First-principles data

[r²SCAN] Cr5S8(20-1) [C2/m, No. 12]: work function = 5.14 eV
[r²SCAN] HfMo2 [Fd-3m], (311) surface: work function = 3.94 eV